Computed values

With r²SCAN, we obtain for Sr2Pt4AuSn3 in P-4m2 a plasma frequency of 4.71 eV, a rms Fermi velocity of 6.63 ×10⁵ m/s, a resistivity times mean free path of 15.0 ×10⁻¹⁶ Ω m², a lowest plasma frequency of 3.47 eV, a highest plasma frequency of 5.22 eV and a resistivity times mean free path along best axis of 12.2 ×10⁻¹⁶ Ω m².